First-principles data

Crystal  Space group  System  Method  Remark  Result
Ge(111) with a monolayer of H (one on each outermost Ge atom)  -  etch step (*Ge)GeF3 + HF(g) + NH3(g) → *GeH + GeF4(g) + NH3(g) (HF breaking the last Ge-Ge back bond, with NH3 as the proton's relay; once the site has reacted with 2 HF), periodic slab with a lateral area of 1.25 nm²  HSE06-D3(BJ)//r2SCAN+rVV10 with a ωB97M-V cluster correction  r2SCAN+rVV10 missed its lab check on barriers; a higher saddle may lie on the way; a lower path may exist; may include the relief of strain in an etched pit; the saddle covers only a later part of the step; the saddle covers only part of the step  transition-state energy relative to the adsorbed products 0.86 eV
ZnTe  F-43m  Ir on Zn's site  HSE06 hybrid DFT  -  most positive stable charge state 1 e; lower limit of the stable charge states -1 e
β-Ga$_2$O$_3$  C2/m, No. 12  O$_{\mathrm{i}}$–In$_{\mathrm{Ga}}$, charge -1, spin 1/2, on the Ga site with 6 O at a mean 2.00 Å, about C1 symmetry, nucleus: O with 3 Ga at 1.86 to 1.92 Å, 2.15 Å from the atom with the most spin  HSE06 hybrid DFT  this charge is never the stable one  Fermi contact hyperfine coupling a$_{iso}$ of ¹⁷O -57.5 MHz; uniaxial hyperfine constant b of the oxygen-17 nucleus (A∥ = a + 2b) -29.7 MHz; ¹⁷O quadrupolar coupling constant C$_Q$ 3.90 MHz; electric field gradient asymmetry parameter 0.23; N↑ − N↓ in the atom's Voronoi cell 0.165 electrons; s-projected spin magnetization within the atom's PAW sphere 0.008 electrons
perovskite SrHfO3 with 2 Sn for Hf in 8 formula units  -  one quasi-random cell, stress-free, space group P21/m, pseudocubic axes a ≤ b ≤ c  r2SCAN+rVV10  this method missed its lab check  wavenumber of the soft transverse optical phonon polarised along a 138 cm^-1; soft-mode frequency ω$_s$ in the b direction 136 cm^-1; soft-mode frequency (E ∥ c) 136 cm^-1; Δε$_{soft}$/ε$_{ion}$ along a 0.23; Δε$_{soft}$/ε$_{ion}$ along b 0.15; soft-mode dielectric strength normalised to the sum over all polar phonons (E ∥ c) 0.13
In-Ga-Zn oxide (amorphous, 1:3:2 metal atomic ratio)  -  Ga atom (neighbours O at 1.86, 1.87 and 1.89 Å; H at 1.53 Å; nearest metal Zn at 2.86 Å; 1.53 Å from the defect) at an O vacancy holding one H (charge -1; as H on metal; the missing O was bonded to 2 Ga and 1 Zn; nearest metals Ga at 1.6 Å, Zn at 1.7 Å, Ga at 1.9 Å, Ga at 2.9 Å and Zn at 3.4 Å)  HSE06 on r2SCAN geometries  such values missed their lab check; a learned potential made the glass; it may ionize in a larger cell; metals trap two of the electrons, and in HSE06 such forms are almost never as stable as charge +1  ⁷¹Ga quadrupolar coupling constant C_Q -32.8 MHz; quadrupolar asymmetry parameter η$_Q$ 0.52
MoO$_2$Cl$_2$ on B/Mo(321) at an B precoverage of 16.2 atoms/nm²  -  simulation cell of 1.11 nm² in the surface plane  optB88-vdW//rev-vdW-DF2  the same calculation in rev-vdW-DF2 missed its lab check on clean surfaces; it may split as it lands; the search may have missed a lower arrangement of the layer  adsorption energy, with more negative values meaning stronger binding -3.46 eV
monoclinic ZrO$_2$  P2$_1$/c, No. 14  Y$_{\mathrm{Zr}}$–Ti$_{\mathrm{Zr}}$, charge 0, spin 1/2, about C1 symmetry, nucleus: Zr with 7 O at 2.01 to 2.35 Å, 2.19 Å from the atom with the most spin  HSE06 hybrid DFT  a lower, rearranged state exists  quadrupolar coupling constant of ⁹¹Zr -36.9 MHz; electric field gradient asymmetry parameter 0.27; N↑ − N↓ in the atom's Voronoi cell -0.015 electrons; s-projected spin magnetization within the atom's PAW sphere -0.002 electrons; p-projected spin magnetization within the atom's PAW sphere -0.001 electrons; atomic d spin population ρ$_d$ (PAW sphere) -0.011 electrons
interstitial H near the interface of pseudomorphic Ge on Si(001)  -  0.0 Å into the Si from interface 1, bonded to 1 Ge + 1 Si at charge +1, bonded to 1 Si at charge -1  HSE06 hybrid DFT  one site in one model; one charge is only metastable; this method missed its lab check  Fermi energy relative to the Si VBM at which charge states 0 and -1 are equally stable 0.63 eV; E$_C$ − E$_t$ (0/-1, Si) 0.50 eV
indium zinc oxide (amorphous, 5 In per 1 Zn)  -  13 O atoms (those within 4 Å of the defect) at an O vacancy (charge 0; the missing O was bonded to 3 In; nearest metals In at 1.8 Å, In at 1.9 Å, In at 2.4 Å, Zn at 3.0 Å and In at 3.8 Å)  r2SCAN meta-GGA  not checked against measurements; a learned potential made the glass  initial-state ⟨E$_B$(defect) − E$_B$(no defect)⟩ for the O 1s level of the same atoms 0.01 eV
decomposition of surface-bound CF$_3$ to surface-bound CF$_2$ and fluorine adatom on Rh(100)  -  -  harmonic transition-state theory on rev-vdW-DF2  this method missed its lab check on barriers  200 °C forward rate constant, log10(k/s⁻¹) 9.4; 300 °C forward rate constant, log10(k/s⁻¹) 10.1; 400 °C forward rate constant, log10(k/s⁻¹) 10.5; log₁₀(k_−1/s⁻¹), reverse step, per site with θ = 1 for each reacting adsorbate, T = 300 °C 5.1
reaction NiCp(NO)* → Ni(cyclo[CCHCHCHCH])(NO)* + H* on Ni/Si-terminated NiSi(111) precovered with 7.8 Ni per nm²  -  simulation cell of 1.16 nm² in the surface plane  harmonic transition-state theory on rev-vdW-DF2  this method missed its lab check on clean surfaces' barriers; may be too fast, as any rise to the separated fragments isn't counted  200 °C forward rate constant, log10(k/s⁻¹) 5.8; 300 °C forward rate constant, log10(k/s⁻¹) 7.0; 400 °C forward rate constant, log10(k/s⁻¹) 7.8; log10 of the fraction of gas-phase collisions with the surface that lead to reaction at 300 °C 0.0
adsorbed palladium cluster of 5 atoms on clean NiAl(110)  -  most stable cluster geometry obtained, surface reaction not included  r2SCAN+rVV10  this method missed its lab check; this method wrongly makes the bulk metal magnetic  energy per metal atom referenced to the bulk phase of the metal 0.04 eV
Sn–O bond cleavage in Sn(OH)$_3$-OSn(OH)$_3$ (a cluster model of SnO$_2$) by H$_3$PO$_4$ in aqueous solution  -  2 additional explicit water molecules, 1 M etchant, alternative to the lowest pathway found, incoming group binds to the metal first  ωB97M-V/C-PCM//B3LYP-D4  this method missed its lab check; the metal has fewer neighbors than in many solids, so may react far more easily than its film; the metal may hold too few waters; ωB97M-V's barriers on metals are below measured ones; forms with a further bridge, which can be much lower, were left out  Δ‡G at 25 °C (greatest increase from the reactants or any preceding local minimum) 66.1 kJ mol⁻¹
indium zinc oxide (amorphous, 1 In per 1 Zn)  -  O atom (bonded to 4 In; 3.53 Å from the defect) at interstitial H (charge -1; as H on metal; nearest metals Zn at 1.7 Å, In at 1.9 Å, Zn at 2.9 Å, Zn at 3.3 Å and Zn at 3.4 Å)  r2SCAN meta-GGA  such values missed their lab check; a learned potential made the glass; usually not the lowest form at this charge; includes a lasting rearrangement of the glass  electric quadrupole coupling constant C_Q of the O-17 nucleus 2.63 MHz; quadrupolar asymmetry parameter η$_Q$ 0.73
wurtzite GaN  P63mc  As on N's site next to Be on Ga's site, in its lowest form at each charge  DD-r2SCAN  not checked against measurements  relaxation volume of the defect with charge +1, electron chemical potential at the VBM 8.8 Å3; relaxation volume for q = +1, E$_F$ at the CBM 14.9 Å3; formation energy shift per percent of tensile biaxial (001) strain, q = +1, at E$_F$ = E$_V$ -121 meV/%; lowest slope of formation energy vs. tensile strain among defect orientations, uniaxial stress along [100], charge +1, Fermi level at the valence band maximum -140 meV/%; maximum strain derivative of the defect formation energy over orientations, uniaxial tension along [100], charge state +1, Fermi level at the VBM 83 meV/%
bixbyite In2O3  Ia-3  Hf on In's site next to a vacancy of In, charge -1, spin 1/2, on the In site with 6 O at a mean 2.18 Å and the In site with 6 O at a mean 2.19 Å, about C1 symmetry, nucleus: O with 3 In at 2.16 to 2.30 Å, with the most spin  r2SCAN on HSE06 geometries  this charge is never the stable one; in a test radical the isotropic part was over 25% off the all-electron value  Fermi contact hyperfine coupling a$_{iso}$ of ¹⁷O -89.2 MHz; uniaxial hyperfine constant b of the oxygen-17 nucleus (A∥ = a + 2b) -116 MHz